c-BN, Si at the B position next to a B monovacancy, charge +1, spin 3/2, about Cs symmetry, nucleus: B with 4 N at 1.53 to 1.58 Å, 1.53 Å from the atom with the most spin / r²SCAN on HSE06 geometries (remark: in a test radical the isotropic part was over 25% off the all-electron value) / isotropic component of the boron-11 hyperfine interaction: -7.61 MHz / dipolar hyperfine coupling T of ¹¹B (A∥ = a_iso + 2T): 1.08 MHz